DFT results

According to r2SCAN meta-GGA, LaO$_{6}$RuSrZn (Pc) has an elastic constant (C46) of -2.5 GPa.